DFT results

At the r2SCAN meta-GGA level, SnZrHf2Pb4O12 (Amm2, no. 38) (remark: doubtful: the cell and its end members may not have kept one structure) shows a mixing enthalpy with respect to Pmm2 Pb2HfZrO6 and Pmm2 Pb2HfSnO6 of -6.142 meV/atom.